Relaxed structures from a DFT study of the gas-phase protolysis Ta(CH3O)5 + HCl → Ta(CH3O)4Cl + CH3OH

They can include metastable forms and fragments. Learned potentials proposed many of the starting structures.

The products' complex (5 C, 1 Cl, 16 H, 5 O and 1 Ta atoms, singlet), relaxed in ωB97X-D3(BJ):
28
pbc="F F F"
Ta 0.106 -0.365 0.314
C -0.547 2.852 0.23
H 0.549 2.904 0.231
H -0.905 2.876 1.269
H -0.965 3.696 -0.34
O -0.902 1.615 -0.405
C 2.224 0.914 -1.491
H 1.804 0.289 -2.297
H 2.011 1.973 -1.721
H 3.318 0.78 -1.461
O 1.672 0.564 -0.247
C -0.603 0.665 3.235
H -1.684 0.481 3.107
H -0.449 1.706 3.57
H -0.223 -0.011 4.021
O 0.077 0.434 2.037
C 0.935 -3.314 0.304
H 1.985 -3.628 0.426
H 0.286 -4.042 0.818
H 0.683 -3.304 -0.77
O 0.755 -2.039 0.872
C -1.23 -1.155 -2.459
H -2.21 -1.382 -2.005
H -1.333 -0.259 -3.096
H -0.926 -2.002 -3.098
O -0.272 -0.936 -1.465
Cl -2.314 -0.729 0.676
H -1.841 1.417 -0.256

The reactants' complex (5 C, 1 Cl, 16 H, 5 O and 1 Ta atoms, singlet), relaxed in ωB97X-D3(BJ):
28
pbc="F F F"
Ta 0.319 -0.049 0.333
C -1.54 2.416 0.255
H -0.95 2.78 1.11
H -2.542 2.122 0.608
H -1.653 3.232 -0.477
O -0.904 1.316 -0.374
C 3.018 0.121 -1.1
H 2.552 -0.491 -1.89
H 3.234 1.121 -1.506
H 3.96 -0.35 -0.777
O 2.152 0.238 0.012
C -0.332 0.762 3.306
H 0.385 1.137 4.055
H -0.603 -0.279 3.558
H -1.241 1.387 3.352
O 0.241 0.812 2.03
C -0.407 -2.994 0.849
H 0.277 -3.666 1.394
H -1.444 -3.283 1.091
H -0.243 -3.126 -0.234
O -0.176 -1.662 1.242
C -0.842 -1.132 -2.424
H -1.32 -2.123 -2.334
H -1.629 -0.359 -2.452
H -0.282 -1.092 -3.373
O 0.024 -0.905 -1.347
Cl 0.255 2.259 -3.003
H -0.311 1.807 -1.904
